Relaxed structures from a DFT study of these cases:
- a 2-atom Ni cluster on bare rutile TiO2(110)
- a single Ni adatom on bare rutile TiO2(110)
- a 3-atom Ni cluster on bare rutile TiO2(110)
- a 4-atom Ni cluster on bare rutile TiO2(110)
- a 5-atom Ni cluster on bare rutile TiO2(110)
- a 6-atom Ni cluster on bare rutile TiO2(110)

They can include metastable forms and reference structures, such as a clean host or a free molecule. Learned potentials proposed many of the starting structures, and made any amorphous part.

A slab (H12Ni5O78Ti36), relaxed in rev-vdW-DF2 with the first 54 atoms held:
131
Lattice="10.9719 0 0 3.3121 10.4601 0 0 0 28.6" pbc="T T F"
H 0.693 0.504 2
H 3.074 2.247 2
H 5.455 3.991 2
H 7.836 5.734 2
H 10.216 7.477 2
H 12.597 9.221 2
H 6.2 1.511 2.433
O 2.484 1.582 2.391
O 4.865 3.325 2.391
H 8.581 3.255 2.433
H 10.962 4.998 2.433
O 7.245 5.068 2.391
H 2.371 6.741 2.433
O 9.626 6.812 2.391
H 4.751 8.485 2.433
O 12.007 8.555 2.391
H 7.132 10.228 2.433
O 3.415 10.298 2.391
O 6.676 0.872 3.001
O 9.057 2.615 3.001
O 11.438 4.358 3.001
O 2.846 6.102 3.001
O 5.227 7.845 3.001
O 7.608 9.588 3.001
Ti 0 0 4.27
Ti 5.486 0 4.27
O 9.032 0.152 4.27
O 4.321 1.591 4.27
Ti 2.381 1.743 4.27
Ti 7.867 1.743 4.27
O 11.413 1.895 4.27
O 6.701 3.335 4.27
Ti 4.761 3.487 4.27
Ti 10.247 3.487 4.27
O 2.821 3.639 4.27
O 9.082 5.078 4.27
Ti 1.656 5.23 4.27
Ti 7.142 5.23 4.27
O 5.202 5.382 4.27
O 11.463 6.822 4.27
Ti 4.037 6.973 4.27
Ti 9.523 6.973 4.27
O 7.583 7.125 4.27
O 2.871 8.565 4.27
Ti 6.417 8.717 4.27
Ti 11.903 8.717 4.27
O 9.964 8.869 4.27
O 5.252 10.308 4.27
O 6.676 0.872 5.538
O 9.057 2.615 5.538
O 11.438 4.358 5.538
O 2.846 6.102 5.538
O 5.227 7.845 5.538
O 7.608 9.588 5.538
O 2.412 1.738 6.309
O 4.807 3.494 6.309
O 7.164 5.219 6.333
O 9.52 6.944 6.31
O 11.917 8.696 6.309
O 3.334 10.447 6.311
O 8.645 0.692 7.548
Ti 1.24 0.873 7.451
O 11.025 2.436 7.549
Ti 3.653 2.683 7.473
Ti 10.645 7.796 7.473
Ti 13.09 9.561 7.451
O 4.756 1.026 7.574
Ti 9.088 2.593 7.614
O 7.135 2.75 7.604
O 2.435 4.196 7.56
Ti 6.027 4.378 7.618
O 9.52 4.495 7.605
O 4.797 5.942 7.593
Ti 8.299 6.06 7.62
O 11.881 6.244 7.574
O 7.183 7.689 7.593
Ti 5.25 7.818 7.616
O 3.292 8.004 7.563
O 9.559 9.414 7.56
O 5.671 9.747 7.562
Ti 6.688 0.859 7.693
Ti 11.454 4.353 7.693
Ti 2.842 6.108 7.693
Ti 7.615 9.606 7.692
O 2.377 1.725 8.857
O 4.752 3.461 8.865
O 7.159 5.223 8.874
O 9.564 6.986 8.865
O 11.937 8.723 8.857
O 3.328 10.454 8.887
O 9.116 2.546 9.549
O 5.208 7.883 9.548
O 6.714 0.788 9.581
O 11.519 4.306 9.582
O 2.802 6.129 9.581
O 7.606 9.648 9.581
Ti 2.371 1.713 10.637
Ti 11.947 8.725 10.637
Ti 3.329 10.449 10.669
O 6.711 3.302 10.802
Ti 4.71 3.425 10.774
O 9.121 5.067 10.802
O 5.199 5.37 10.805
Ti 9.609 7.013 10.774
O 7.607 7.134 10.805
Ti 7.934 1.712 10.945
Ti 10.262 3.418 10.945
Ti 4.051 7.014 10.947
Ti 6.381 8.719 10.943
O 4.243 1.545 10.992
O 2.777 3.547 10.998
Ti 7.16 5.218 11.045
O 11.542 6.89 10.993
O 10.076 8.892 10.997
O 9.088 0.113 11.058
O 11.444 1.839 11.058
Ti 1.671 5.215 11.055
O 2.875 8.598 11.051
O 5.231 10.323 11.051
Ti 8.813 10.446 11.056
O 9.052 2.632 12.091
O 5.263 7.807 12.09
O 6.569 1.069 12.168
O 11.292 4.528 12.169
O 3.025 5.91 12.168
O 7.747 9.368 12.169
Ni 6.259 3.019 12.697
Ni 4.791 5.023 12.698
Ni 9.528 5.413 12.697
Ni 8.06 7.418 12.698
Ni 7.16 5.218 13.235

A slab (H12Ni5O78Ti36), relaxed in PBEsol with the first 54 atoms held:
131
Lattice="10.9719 0 0 3.3121 10.4601 0 0 0 28.6" pbc="T T F"
H 0.693 0.504 2
H 3.074 2.247 2
H 5.455 3.991 2
H 7.836 5.734 2
H 10.216 7.477 2
H 12.597 9.221 2
H 6.2 1.511 2.433
O 2.484 1.582 2.391
O 4.865 3.325 2.391
H 8.581 3.255 2.433
H 10.962 4.998 2.433
O 7.245 5.068 2.391
H 2.371 6.741 2.433
O 9.626 6.812 2.391
H 4.751 8.485 2.433
O 12.007 8.555 2.391
H 7.132 10.228 2.433
O 3.415 10.298 2.391
O 6.676 0.872 3.001
O 9.057 2.615 3.001
O 11.438 4.358 3.001
O 2.846 6.102 3.001
O 5.227 7.845 3.001
O 7.608 9.588 3.001
Ti 0 0 4.27
Ti 5.486 0 4.27
O 9.032 0.152 4.27
O 4.321 1.591 4.27
Ti 2.381 1.743 4.27
Ti 7.867 1.743 4.27
O 11.413 1.895 4.27
O 6.701 3.335 4.27
Ti 4.761 3.487 4.27
Ti 10.247 3.487 4.27
O 2.821 3.639 4.27
O 9.082 5.078 4.27
Ti 1.656 5.23 4.27
Ti 7.142 5.23 4.27
O 5.202 5.382 4.27
O 11.463 6.822 4.27
Ti 4.037 6.973 4.27
Ti 9.523 6.973 4.27
O 7.583 7.125 4.27
O 2.871 8.565 4.27
Ti 6.417 8.717 4.27
Ti 11.903 8.717 4.27
O 9.964 8.869 4.27
O 5.252 10.308 4.27
O 6.676 0.872 5.538
O 9.057 2.615 5.538
O 11.438 4.358 5.538
O 2.846 6.102 5.538
O 5.227 7.845 5.538
O 7.608 9.588 5.538
O 2.408 1.738 6.286
O 4.79 3.485 6.308
O 7.163 5.223 6.316
O 9.537 6.96 6.303
O 11.942 8.723 6.305
O 14.271 10.428 6.291
Ti 1.146 0.826 7.43
Ti 3.571 2.59 7.439
O 4.736 1.028 7.548
O 11.01 2.456 7.544
O 7.116 2.775 7.549
O 2.425 4.184 7.538
Ti 5.979 4.353 7.469
O 4.808 5.925 7.539
Ti 8.38 6.119 7.461
O 7.197 7.678 7.545
Ti 10.785 7.878 7.471
O 9.555 9.423 7.541
O 8.63 0.712 7.591
Ti 6.684 0.856 7.64
O 9.507 4.524 7.555
Ti 2.857 6.076 7.641
O 11.884 6.245 7.553
O 3.299 7.992 7.601
Ti 13.106 9.566 7.618
O 5.68 9.735 7.555
Ti 9.061 2.614 7.673
Ti 11.441 4.349 7.653
Ti 5.247 7.825 7.673
Ti 7.61 9.579 7.653
O 0.064 0.034 8.776
O 2.424 1.762 8.809
O 11.86 8.672 8.815
O 4.783 3.488 8.862
O 7.148 5.22 8.872
O 9.517 6.955 8.863
O 6.635 0.892 9.526
O 9.025 2.699 9.541
O 2.875 6.027 9.526
O 5.317 7.761 9.54
O 11.443 4.343 9.551
O 7.616 9.57 9.55
O 9.081 0.195 10.581
Ti 2.428 1.76 10.588
Ti 4.777 3.48 10.646
O 2.945 8.573 10.577
Ti 0.11 0.061 10.699
Ti 7.148 5.217 10.659
Ti 9.505 6.942 10.652
Ti 11.992 8.762 10.771
Ti 7.774 1.704 10.897
O 11.532 1.919 10.878
Ti 3.99 6.872 10.896
O 5.329 10.389 10.871
O 4.341 1.639 11.002
O 6.684 3.348 11.044
Ti 10.194 3.429 11.018
O 2.892 3.618 11.007
Ti 12.553 5.12 10.978
O 5.228 5.337 11.047
O 11.375 6.762 11.006
Ti 6.365 8.659 11.018
O 9.899 8.777 11.01
Ti 8.69 10.397 10.977
O 9.02 5.058 11.05
O 7.563 7.047 11.054
O 6.762 0.698 12.094
O 9.19 2.305 12.098
O 11.419 4.294 12.098
O 2.725 6.212 12.094
O 4.989 8.042 12.096
O 7.558 9.567 12.097
Ni 9.442 0.347 12.495
Ni 3.199 8.872 12.493
Ni 12.205 7.436 12.678
Ni 10.793 9.365 12.679
Ni 12.563 9.179 14.152

A slab (H12Ni5O78Ti36), relaxed in rev-vdW-DF2 with the first 54 atoms held:
131
Lattice="10.9719 0 0 3.3121 10.4601 0 0 0 28.6" pbc="T T F"
H 0.693 0.504 2
H 3.074 2.247 2
H 5.455 3.991 2
H 7.836 5.734 2
H 10.216 7.477 2
H 12.597 9.221 2
H 6.2 1.511 2.433
O 2.484 1.582 2.391
O 4.865 3.325 2.391
H 8.581 3.255 2.433
H 10.962 4.998 2.433
O 7.245 5.068 2.391
H 2.371 6.741 2.433
O 9.626 6.812 2.391
H 4.751 8.485 2.433
O 12.007 8.555 2.391
H 7.132 10.228 2.433
O 3.415 10.298 2.391
O 6.676 0.872 3.001
O 9.057 2.615 3.001
O 11.438 4.358 3.001
O 2.846 6.102 3.001
O 5.227 7.845 3.001
O 7.608 9.588 3.001
Ti 0 0 4.27
Ti 5.486 0 4.27
O 9.032 0.152 4.27
O 4.321 1.591 4.27
Ti 2.381 1.743 4.27
Ti 7.867 1.743 4.27
O 11.413 1.895 4.27
O 6.701 3.335 4.27
Ti 4.761 3.487 4.27
Ti 10.247 3.487 4.27
O 2.821 3.639 4.27
O 9.082 5.078 4.27
Ti 1.656 5.23 4.27
Ti 7.142 5.23 4.27
O 5.202 5.382 4.27
O 11.463 6.822 4.27
Ti 4.037 6.973 4.27
Ti 9.523 6.973 4.27
O 7.583 7.125 4.27
O 2.871 8.565 4.27
Ti 6.417 8.717 4.27
Ti 11.903 8.717 4.27
O 9.964 8.869 4.27
O 5.252 10.308 4.27
O 6.676 0.872 5.538
O 9.057 2.615 5.538
O 11.438 4.358 5.538
O 2.846 6.102 5.538
O 5.227 7.845 5.538
O 7.608 9.588 5.538
O 2.404 1.734 6.299
O 4.791 3.483 6.318
O 7.165 5.221 6.325
O 9.543 6.963 6.316
O 11.941 8.718 6.322
O 3.304 10.426 6.307
Ti 1.152 0.813 7.459
Ti 3.573 2.585 7.454
Ti 5.983 4.349 7.488
Ti 8.389 6.113 7.474
Ti 10.794 7.872 7.505
O 8.633 0.708 7.608
O 4.739 1.026 7.568
O 11.014 2.45 7.567
O 7.118 2.773 7.568
O 2.429 4.18 7.556
O 9.508 4.52 7.573
O 4.812 5.922 7.557
O 11.887 6.243 7.577
O 7.2 7.673 7.563
O 3.302 7.989 7.621
O 9.56 9.42 7.564
Ti 13.105 9.566 7.639
O 5.681 9.733 7.579
Ti 6.687 0.855 7.662
Ti 9.069 2.61 7.702
Ti 11.451 4.34 7.682
Ti 2.862 6.079 7.663
Ti 5.251 7.822 7.702
Ti 7.62 9.57 7.68
O 0.058 0.026 8.818
O 2.425 1.761 8.842
O 4.785 3.488 8.893
O 7.151 5.22 8.902
O 9.518 6.954 8.894
O 11.868 8.674 8.86
O 6.641 0.892 9.559
O 9.03 2.689 9.575
O 11.446 4.343 9.583
O 2.882 6.026 9.56
O 5.315 7.761 9.575
O 7.621 9.565 9.584
Ti 2.426 1.757 10.628
O 9.08 0.192 10.664
Ti 4.781 3.479 10.684
Ti 7.154 5.217 10.696
Ti 9.513 6.945 10.69
O 2.945 8.568 10.661
Ti 0.104 0.053 10.755
Ti 11.984 8.754 10.843
Ti 7.78 1.707 10.945
O 11.528 1.918 10.922
Ti 3.999 6.872 10.948
O 5.331 10.382 10.916
O 4.344 1.637 11.044
Ti 12.566 5.123 11.02
O 11.387 6.764 11.048
Ti 8.698 10.404 11.02
O 6.69 3.348 11.087
Ti 10.201 3.435 11.073
O 2.893 3.617 11.05
O 9.03 5.06 11.091
O 5.234 5.337 11.094
O 7.573 7.051 11.097
Ti 6.377 8.66 11.07
O 9.908 8.784 11.051
O 6.756 0.71 12.149
O 2.737 6.199 12.149
O 9.179 2.334 12.161
O 11.429 4.297 12.158
O 5.017 8.018 12.16
O 7.567 9.571 12.157
Ni 9.471 0.364 12.611
Ni 3.228 8.889 12.61
Ni 12.201 7.43 12.784
Ni 10.789 9.36 12.785
Ni 12.566 9.178 14.284

A slab (H12Ni6O78Ti36, net moment 2 μB), relaxed in r2SCAN+rVV10 with the first 54 atoms held:
132
Lattice="10.9719 0 0 3.3121 10.4601 0 0 0 28.6" pbc="T T F"
H 0.693 0.504 2
H 3.074 2.247 2
H 5.455 3.991 2
H 7.836 5.734 2
H 10.216 7.477 2
H 12.597 9.221 2
H 6.2 1.511 2.433
O 2.484 1.582 2.391
O 4.865 3.325 2.391
H 8.581 3.255 2.433
H 10.962 4.998 2.433
O 7.245 5.068 2.391
H 2.371 6.741 2.433
O 9.626 6.812 2.391
H 4.751 8.485 2.433
O 12.007 8.555 2.391
H 7.132 10.228 2.433
O 3.415 10.298 2.391
O 6.676 0.872 3.001
O 9.057 2.615 3.001
O 11.438 4.358 3.001
O 2.846 6.102 3.001
O 5.227 7.845 3.001
O 7.608 9.588 3.001
Ti 0 0 4.27
Ti 5.486 0 4.27
O 9.032 0.152 4.27
O 4.321 1.591 4.27
Ti 2.381 1.743 4.27
Ti 7.867 1.743 4.27
O 11.413 1.895 4.27
O 6.701 3.335 4.27
Ti 4.761 3.487 4.27
Ti 10.247 3.487 4.27
O 2.821 3.639 4.27
O 9.082 5.078 4.27
Ti 1.656 5.23 4.27
Ti 7.142 5.23 4.27
O 5.202 5.382 4.27
O 11.463 6.822 4.27
Ti 4.037 6.973 4.27
Ti 9.523 6.973 4.27
O 7.583 7.125 4.27
O 2.871 8.565 4.27
Ti 6.417 8.717 4.27
Ti 11.903 8.717 4.27
O 9.964 8.869 4.27
O 5.252 10.308 4.27
O 6.676 0.872 5.538
O 9.057 2.615 5.538
O 11.438 4.358 5.538
O 2.846 6.102 5.538
O 5.227 7.845 5.538
O 7.608 9.588 5.538
O 2.406 1.745 6.289
O 4.774 3.483 6.305
O 7.153 5.224 6.3
O 9.534 6.966 6.283
O 11.951 8.729 6.297
O 14.274 10.432 6.295
Ti 1.151 0.807 7.445
Ti 8.387 6.114 7.439
O 4.732 1.029 7.545
O 11.016 2.462 7.537
Ti 3.563 2.583 7.453
O 7.117 2.78 7.537
O 2.424 4.186 7.548
Ti 5.991 4.324 7.46
O 9.508 4.519 7.539
O 4.805 5.934 7.549
O 11.892 6.243 7.537
O 7.191 7.674 7.546
Ti 10.802 7.879 7.465
O 9.554 9.426 7.54
O 5.682 9.735 7.527
O 8.632 0.711 7.582
Ti 11.457 4.35 7.633
Ti 2.866 6.091 7.624
Ti 5.241 7.828 7.612
O 3.304 7.986 7.585
Ti 7.621 9.576 7.626
Ti 13.089 9.591 7.646
Ti 6.681 0.859 7.665
Ti 9.084 2.615 7.661
O 0.086 0.035 8.792
O 2.403 1.753 8.84
O 7.147 5.217 8.849
O 9.538 6.923 8.815
O 11.865 8.667 8.794
O 4.779 3.492 8.854
O 6.633 0.93 9.521
O 9.043 2.681 9.524
O 2.86 6.036 9.548
O 5.289 7.822 9.536
O 7.605 9.598 9.532
O 11.445 4.361 9.552
O 9.053 0.176 10.574
Ti 2.39 1.77 10.626
Ti 4.782 3.496 10.641
Ti 7.142 5.212 10.635
Ti 9.516 6.976 10.605
O 2.863 8.549 10.61
Ti 4.028 7 10.783
O 9.879 8.805 10.805
Ti 11.874 8.775 10.834
Ti 14.265 10.409 10.759
Ti 5.441 0.009 10.942
Ti 7.903 1.726 10.927
O 4.338 1.649 11
O 11.497 1.926 10.998
O 6.69 3.35 11.01
O 2.888 3.628 11.007
Ti 10.268 3.561 10.952
O 9.024 5.073 11.005
Ti 1.66 5.194 11.003
O 5.224 5.362 10.996
O 11.354 6.784 11.048
O 7.594 7.059 10.976
Ti 6.496 8.698 10.961
O 5.348 10.387 10.999
O 6.818 0.7 12.091
O 9.161 2.475 12.093
O 11.439 4.352 12.096
O 7.649 9.579 12.075
O 2.755 6.179 12.176
O 5.237 7.941 12.156
Ni 10.474 1.164 12.712
Ni 4.473 9.75 12.698
Ni 12.242 7.584 12.752
Ni 11.126 9.709 12.851
Ni 3.614 7.587 13.12
Ni 13.298 9.54 13.558

A slab (H12Ni6O78Ti36, net moment 4.9 μB), relaxed in r2SCAN+rVV10 with the first 54 atoms held:
132
Lattice="10.9719 0 0 3.3121 10.4601 0 0 0 28.6" pbc="T T F"
H 0.693 0.504 2
H 3.074 2.247 2
H 5.455 3.991 2
H 7.836 5.734 2
H 10.216 7.477 2
H 12.597 9.221 2
H 6.2 1.511 2.433
O 2.484 1.582 2.391
O 4.865 3.325 2.391
H 8.581 3.255 2.433
H 10.962 4.998 2.433
O 7.245 5.068 2.391
H 2.371 6.741 2.433
O 9.626 6.812 2.391
H 4.751 8.485 2.433
O 12.007 8.555 2.391
H 7.132 10.228 2.433
O 3.415 10.298 2.391
O 6.676 0.872 3.001
O 9.057 2.615 3.001
O 11.438 4.358 3.001
O 2.846 6.102 3.001
O 5.227 7.845 3.001
O 7.608 9.588 3.001
Ti 0 0 4.27
Ti 5.486 0 4.27
O 9.032 0.152 4.27
O 4.321 1.591 4.27
Ti 2.381 1.743 4.27
Ti 7.867 1.743 4.27
O 11.413 1.895 4.27
O 6.701 3.335 4.27
Ti 4.761 3.487 4.27
Ti 10.247 3.487 4.27
O 2.821 3.639 4.27
O 9.082 5.078 4.27
Ti 1.656 5.23 4.27
Ti 7.142 5.23 4.27
O 5.202 5.382 4.27
O 11.463 6.822 4.27
Ti 4.037 6.973 4.27
Ti 9.523 6.973 4.27
O 7.583 7.125 4.27
O 2.871 8.565 4.27
Ti 6.417 8.717 4.27
Ti 11.903 8.717 4.27
O 9.964 8.869 4.27
O 5.252 10.308 4.27
O 6.676 0.872 5.538
O 9.057 2.615 5.538
O 11.438 4.358 5.538
O 2.846 6.102 5.538
O 5.227 7.845 5.538
O 7.608 9.588 5.538
O 0.046 0.007 6.297
O 2.376 1.713 6.297
O 4.79 3.477 6.298
O 7.163 5.215 6.311
O 9.545 6.959 6.311
O 11.919 8.697 6.297
Ti 5.952 4.324 7.449
Ti 10.761 7.847 7.45
O 8.631 0.705 7.541
Ti 3.526 2.579 7.455
O 2.425 4.196 7.541
O 4.813 5.925 7.539
Ti 8.346 6.099 7.463
O 7.195 7.664 7.531
O 9.573 9.41 7.539
Ti 13.159 9.631 7.453
Ti 1.21 0.862 7.601
Ti 6.693 0.86 7.635
O 4.75 1.014 7.554
O 11.013 2.451 7.594
Ti 9.07 2.615 7.642
O 7.11 2.766 7.569
Ti 11.443 4.354 7.643
O 9.499 4.518 7.554
Ti 2.862 6.09 7.634
O 11.891 6.268 7.568
Ti 5.232 7.824 7.56
O 3.302 7.989 7.554
Ti 7.635 9.586 7.558
O 5.685 9.728 7.59
O 2.457 1.772 8.799
O 14.246 10.406 8.798
O 4.778 3.501 8.851
O 7.162 5.229 8.868
O 9.53 6.963 8.868
O 11.898 8.715 8.851
O 9.013 2.65 9.548
O 11.427 4.418 9.548
O 5.277 7.749 9.539
O 7.695 9.519 9.538
O 6.7 0.841 9.562
O 2.878 6.078 9.562
O 11.428 1.886 10.64
Ti 4.772 3.511 10.626
Ti 7.173 5.225 10.646
Ti 9.53 6.951 10.647
Ti 11.889 8.723 10.626
O 5.288 10.271 10.554
Ti 0.072 -0.001 10.738
Ti 2.372 1.684 10.74
Ti 6.453 8.683 10.668
Ti 7.825 1.78 10.931
Ti 12.621 5.291 10.93
O 9.013 0.107 10.983
O 4.42 1.666 10.972
O 6.707 3.382 11.006
Ti 10.275 3.464 10.953
O 2.882 3.651 10.984
O 9.078 5.096 11.034
O 5.28 5.361 11.037
O 11.427 6.839 11.006
Ti 4.048 6.905 11.02
O 7.615 7.094 11.007
O 2.783 8.501 10.972
O 9.972 8.797 11.037
Ti 8.874 10.44 11.019
O 6.708 0.862 12.103
O 9.17 2.467 12.105
O 11.556 4.214 12.105
O 2.858 6.078 12.103
O 5.151 7.989 12.134
O 7.504 9.712 12.132
Ni 3.54 1.177 12.712
Ni 3.511 9.192 12.713
Ni 9.8 0.652 12.758
Ni 2.122 3.065 12.758
Ni 1.17 0.91 13.103
Ni 5.808 9.56 13.145

A slab (H12Ni6O78Ti36, net moment 4 μB), relaxed in r2SCAN+rVV10 with the first 54 atoms held:
132
Lattice="10.9719 0 0 3.3121 10.4601 0 0 0 28.6" pbc="T T F"
H 0.693 0.504 2
H 3.074 2.247 2
H 5.455 3.991 2
H 7.836 5.734 2
H 10.216 7.477 2
H 12.597 9.221 2
H 6.2 1.511 2.433
O 2.484 1.582 2.391
O 4.865 3.325 2.391
H 8.581 3.255 2.433
H 10.962 4.998 2.433
O 7.245 5.068 2.391
H 2.371 6.741 2.433
O 9.626 6.812 2.391
H 4.751 8.485 2.433
O 12.007 8.555 2.391
H 7.132 10.228 2.433
O 3.415 10.298 2.391
O 6.676 0.872 3.001
O 9.057 2.615 3.001
O 11.438 4.358 3.001
O 2.846 6.102 3.001
O 5.227 7.845 3.001
O 7.608 9.588 3.001
Ti 0 0 4.27
Ti 5.486 0 4.27
O 9.032 0.152 4.27
O 4.321 1.591 4.27
Ti 2.381 1.743 4.27
Ti 7.867 1.743 4.27
O 11.413 1.895 4.27
O 6.701 3.335 4.27
Ti 4.761 3.487 4.27
Ti 10.247 3.487 4.27
O 2.821 3.639 4.27
O 9.082 5.078 4.27
Ti 1.656 5.23 4.27
Ti 7.142 5.23 4.27
O 5.202 5.382 4.27
O 11.463 6.822 4.27
Ti 4.037 6.973 4.27
Ti 9.523 6.973 4.27
O 7.583 7.125 4.27
O 2.871 8.565 4.27
Ti 6.417 8.717 4.27
Ti 11.903 8.717 4.27
O 9.964 8.869 4.27
O 5.252 10.308 4.27
O 6.676 0.872 5.538
O 9.057 2.615 5.538
O 11.438 4.358 5.538
O 2.846 6.102 5.538
O 5.227 7.845 5.538
O 7.608 9.588 5.538
O 0.05 0.01 6.296
O 2.377 1.707 6.292
O 4.792 3.479 6.287
O 7.165 5.214 6.304
O 9.541 6.956 6.3
O 11.922 8.699 6.283
Ti 3.533 2.544 7.447
Ti 10.767 7.858 7.437
O 8.631 0.713 7.533
O 2.42 4.197 7.522
Ti 5.945 4.324 7.45
O 9.503 4.514 7.549
O 4.809 5.917 7.537
Ti 8.369 6.069 7.464
O 7.197 7.665 7.526
O 9.579 9.418 7.528
Ti 13.195 9.612 7.467
Ti 6.69 0.864 7.638
O 4.756 1.014 7.551
O 11.008 2.457 7.579
Ti 9.075 2.583 7.623
O 7.122 2.765 7.552
Ti 11.471 4.341 7.611
Ti 2.864 6.094 7.631
O 11.886 6.259 7.553
O 3.301 7.983 7.55
O 5.688 9.73 7.601
Ti 1.22 0.829 7.653
Ti 5.263 7.811 7.665
Ti 7.641 9.556 7.653
O 2.45 1.797 8.791
O 4.802 3.475 8.836
O 11.878 8.724 8.815
O 14.25 10.407 8.794
O 7.167 5.224 8.856
O 9.529 6.961 8.853
O 6.698 0.853 9.549
O 9.008 2.63 9.547
O 11.446 4.405 9.534
O 2.877 6.074 9.527
O 5.299 7.75 9.529
O 7.701 9.512 9.531
O 11.4 1.88 10.54
Ti 4.806 3.458 10.621
Ti 7.176 5.224 10.645
Ti 9.526 6.948 10.639
Ti 11.935 8.684 10.602
O 5.324 10.291 10.562
Ti 2.319 1.728 10.774
Ti 10.291 3.441 10.774
O 2.815 8.483 10.801
Ti 3.402 10.393 10.85
O 2.95 3.689 10.947
Ti 4.061 6.904 10.938
Ti 6.437 8.745 10.934
Ti 8.892 10.408 10.948
O 8.996 0.042 11.037
O 4.373 1.62 10.993
Ti 7.844 1.738 11.007
O 6.733 3.375 11.014
O 9.091 5.08 11.001
Ti 1.683 5.285 10.966
O 5.281 5.347 11.003
O 11.431 6.829 10.982
O 7.623 7.081 11.026
O 9.976 8.787 11.01
O 6.681 0.854 12.097
O 2.873 6.115 12.074
O 5.121 8 12.098
O 7.532 9.719 12.102
O 9.139 2.449 12.184
O 11.58 4.285 12.156
Ni 2.172 3.051 12.707
Ni 9.91 0.612 12.758
Ni 3.571 1.045 12.771
Ni 3.991 9.325 12.887
Ni 10.819 2.801 13.085
Ni 1.254 0.971 13.165

A slab (H12Ni6O78Ti36, net moment 5 μB), relaxed in r2SCAN+rVV10 with the first 54 atoms held:
132
Lattice="10.9719 0 0 3.3121 10.4601 0 0 0 28.6" pbc="T T F"
H 0.693 0.504 2
H 3.074 2.247 2
H 5.455 3.991 2
H 7.836 5.734 2
H 10.216 7.477 2
H 12.597 9.221 2
H 6.2 1.511 2.433
O 2.484 1.582 2.391
O 4.865 3.325 2.391
H 8.581 3.255 2.433
H 10.962 4.998 2.433
O 7.245 5.068 2.391
H 2.371 6.741 2.433
O 9.626 6.812 2.391
H 4.751 8.485 2.433
O 12.007 8.555 2.391
H 7.132 10.228 2.433
O 3.415 10.298 2.391
O 6.676 0.872 3.001
O 9.057 2.615 3.001
O 11.438 4.358 3.001
O 2.846 6.102 3.001
O 5.227 7.845 3.001
O 7.608 9.588 3.001
Ti 0 0 4.27
Ti 5.486 0 4.27
O 9.032 0.152 4.27
O 4.321 1.591 4.27
Ti 2.381 1.743 4.27
Ti 7.867 1.743 4.27
O 11.413 1.895 4.27
O 6.701 3.335 4.27
Ti 4.761 3.487 4.27
Ti 10.247 3.487 4.27
O 2.821 3.639 4.27
O 9.082 5.078 4.27
Ti 1.656 5.23 4.27
Ti 7.142 5.23 4.27
O 5.202 5.382 4.27
O 11.463 6.822 4.27
Ti 4.037 6.973 4.27
Ti 9.523 6.973 4.27
O 7.583 7.125 4.27
O 2.871 8.565 4.27
Ti 6.417 8.717 4.27
Ti 11.903 8.717 4.27
O 9.964 8.869 4.27
O 5.252 10.308 4.27
O 6.676 0.872 5.538
O 9.057 2.615 5.538
O 11.438 4.358 5.538
O 2.846 6.102 5.538
O 5.227 7.845 5.538
O 7.608 9.588 5.538
O 2.399 1.73 6.289
O 4.79 3.481 6.301
O 7.167 5.221 6.306
O 9.549 6.967 6.307
O 11.929 8.71 6.312
O 3.31 10.432 6.297
Ti 1.16 0.828 7.44
Ti 3.572 2.599 7.432
Ti 8.379 6.115 7.442
O 4.738 1.03 7.548
O 11.015 2.443 7.549
O 7.117 2.777 7.546
O 2.431 4.18 7.535
Ti 5.975 4.358 7.463
O 4.814 5.92 7.533
O 7.196 7.67 7.544
Ti 10.777 7.874 7.507
O 8.633 0.706 7.569
Ti 6.681 0.866 7.595
Ti 9.067 2.611 7.639
Ti 11.447 4.347 7.633
O 9.505 4.52 7.556
Ti 2.856 6.09 7.596
O 11.887 6.25 7.564
Ti 5.244 7.832 7.639
O 3.299 7.992 7.581
O 9.565 9.42 7.551
Ti 7.618 9.576 7.633
Ti 13.09 9.569 7.572
O 5.674 9.738 7.562
O 0.036 0.01 8.807
O 2.422 1.758 8.813
O 4.783 3.487 8.856
O 7.152 5.22 8.866
O 9.521 6.955 8.86
O 11.891 8.692 8.852
O 6.662 0.894 9.523
O 9.028 2.656 9.544
O 11.447 4.343 9.542
O 2.889 6.046 9.523
O 5.283 7.77 9.544
O 7.622 9.567 9.542
Ti 2.437 1.762 10.585
Ti 4.782 3.481 10.634
Ti 7.156 5.219 10.645
Ti 9.514 6.944 10.641
Ti 0.13 0.071 10.672
O 9.11 0.186 10.778
O 2.948 8.596 10.772
Ti 11.977 8.748 10.805
Ti 7.781 1.737 10.851
O 11.526 1.916 10.874
Ti 12.576 5.125 10.942
Ti 4.026 6.864 10.853
O 5.33 10.379 10.867
Ti 8.705 10.413 10.943
O 4.345 1.635 10.986
O 6.689 3.348 11.029
Ti 10.208 3.452 11.012
O 2.893 3.618 10.992
O 9.035 5.065 11.023
O 5.234 5.336 11.034
O 11.384 6.763 10.994
O 7.578 7.054 11.028
Ti 6.396 8.66 11.011
O 9.906 8.781 10.998
O 6.767 0.71 12.073
O 9.149 2.403 12.101
O 11.44 4.307 12.087
O 2.74 6.206 12.072
O 5.073 7.971 12.099
O 7.58 9.578 12.086
Ni 9.544 0.521 12.679
Ni 12.258 7.38 12.725
Ni 3.399 8.916 12.672
Ni 10.759 9.428 12.727
Ni 12.56 9.173 14.104
Ni 0.189 0.116 14.219
